Computed values

Ag4MgLa3 [P4/mmm] by DFT-r2SCAN => stiffness matrix element C44 10.6 GPa